compound  space group  case  theory  result
HfNbC2  P4/mmm, no. 123  -  PBEsol+SOC  density of states within about 0.2 eV of the Fermi energy 0.308 states/eV per atom; mean carrier speed at the Fermi energy 6.877 10⁵ m/s
MnAlPb  P4/nmm  -  r²SCAN  density of states within about 0.2 eV of the Fermi energy 0.523 states/eV per atom; spin polarization near EF -30.82 %; maximum spin magnetic moment on a single atom 3.060 Bohr magnetons
Ta2W2Cu  I4/mmm, no. 139  -  LDA  density of states within about 0.2 eV of the Fermi energy 0.582 states/eV per atom
AuCd4  I4/m, no. 87  -  PBEsol  density of states within about 0.2 eV of the Fermi energy 0.353 states/eV per atom
Ta6Mo  I4/mmm, no. 139  under biaxial strain of -4.5% in the (110) plane  SCAN+rVV10  density of states within about 0.2 eV of the Fermi energy 1.109 states/eV per atom
Hf3S3Se2Te  P3m1  -  LDA  density of states within about 0.2 eV of the Fermi energy 0.194 states/eV per atom
Nb5Se4  I4/m  -0.75% uniaxial strain along [100]  GFN1-xTB (tight binding)  density of states within about 0.2 eV of the Fermi energy 1.502 states/eV per atom
CaMgAu2Si2  P-3m1  -  r2SCAN+rVV10  density of states within about 0.2 eV of the Fermi energy 0.315 states/eV per atom